Computed values

1. Nb4GeC2P (P-6m2, No. 187): DFT (r2SCAN) mean Bader charge (Nb) 1.48 e, mean Bader charge (Ge) -0.93 e, mean Bader charge (C) -1.85 e, mean Bader charge (P) -1.27 e
2. ScFePt6 (P4/mmm): DFT (r2SCAN) mean Bader charge (Sc) 1.72 e, mean Bader charge (Fe) 1.06 e, mean Bader charge (Pt) -0.46 e
3. TlGaZrBr6 (P-31c, No. 163): r2SCAN+rVV10 mean Bader charge (Tl) 0.73 e, mean Bader charge (Ga) 0.72 e, mean Bader charge (Zr) 2.25 e, mean Bader charge (Br) -0.62 e
4. HfTaSi (I4/mmm): DFT (r2SCAN) mean Bader charge (Hf) 1.41 e, mean Bader charge (Ta) 0.37 e, mean Bader charge (Si) -1.78 e
5. Li4FeO(PO4)2 (C2/m, No. 12): r2SCAN+U mean Bader charge (Li) 0.91 e, mean Bader charge (Fe) 2.04 e, mean Bader charge (P) 3.87 e, mean Bader charge (O) -1.49 e
6. Sr4Ag3Bi8 (P-4m2, No. 115): r2SCAN+rVV10 mean Bader charge (Sr) 1.35 e, mean Bader charge (Ag) -0.36 e, mean Bader charge (Bi) -0.54 e
7. Ba2InF7 (P2_1/c, No. 14): DFT (r2SCAN) mean Bader charge (Ba) 1.74 e, mean Bader charge (In) 2.19 e, mean Bader charge (F) -0.81 e
8. HoRu4B4 (I4_1/acd, No. 142): DFT (r2SCAN) mean Bader charge (Ho) 1.72 e, mean Bader charge (Ru) -0.19 e, mean Bader charge (B) -0.24 e
9. MoO3 (Pnma, No. 62): DFT (r2SCAN) mean Bader charge (Mo) 2.87 e, mean Bader charge (O) -0.96 e
10. Hf4CuC2 (Cmcm, No. 63): DFT (r2SCAN) mean Bader charge (Hf) 1.58 e, mean Bader charge (Cu) -1.86 e, mean Bader charge (C) -2.24 e
11. PbPt(PO4)2 (C2/m): DFT (r2SCAN) mean Bader charge (Pb) 1.60 e, mean Bader charge (Pt) 1.83 e, mean Bader charge (P) 3.86 e, mean Bader charge (O) -1.39 e
12. K2CuH2F8 (P2_1/c, No. 14): DFT (r2SCAN) mean Bader charge (K) 0.92 e, mean Bader charge (Cu) 1.83 e, mean Bader charge (H) 0.75 e, mean Bader charge (F) -0.65 e
13. K2LaAcS4 (P2/m): r2SCAN+rVV10 mean Bader charge (K) 0.81 e, mean Bader charge (La) 1.93 e, mean Bader charge (Ac) 2.05 e, mean Bader charge (S) -1.40 e
14. NiPd3Te2 (Ibam, No. 72): DFT (r2SCAN) mean Bader charge (Ni) 0.17 e, mean Bader charge (Pd) -0.15 e, mean Bader charge (Te) 0.14 e
15. HfZr2Zn (P4/mmm): DFT (r2SCAN) mean Bader charge (Hf) 0.05 e, mean Bader charge (Zr) 0.54 e, mean Bader charge (Zn) -1.13 e
16. LaNiPtAl2 (P4/nmm, No. 129): DFT (r2SCAN) mean Bader charge (La) 1.57 e, mean Bader charge (Ni) -1.59 e, mean Bader charge (Pt) -3.18 e, mean Bader charge (Al) 1.60 e